4H-silicon carbide, Zn_Si, 4H polytype, Si(h) site, q = -2, no phonon-carrier scattering, defect concentration 1×10²⁰ cm⁻³, T = 300 K, RTA
functional: PBEsol (partly with r2SCAN force constants) + T-matrix and Boltzmann transport
remark: the same calculation in r2SCAN missed its lab check on dopants that give free carriers; the defect's scattering is probably a little low; from a small supercell, whose images affect the defect strongly
frequency up to which the spectral thermal conductivity integrates to 50% of κ_lat: 2.6 THz
MFP below which phonons contribute 50% of the lattice thermal conductivity: 1300 nm

diamond (carbon), F_i, +1 charge state, 1 × 10²⁰ defects per cm³, at 300 K within the relaxation time approximation, excluding scattering by free carriers
functional: PBEsol (partly with r2SCAN force constants) + T-matrix and Boltzmann transport
remark: the same calculation in r2SCAN missed its lab check on dopants that give free carriers; from a small supercell, whose images affect the defect strongly; rough, as an atom is too loosely held to be harmonic
frequency up to which the spectral thermal conductivity integrates to 50% of κ_lat: 7.2 THz
MFP below which phonons contribute 50% of the lattice thermal conductivity: 1100 nm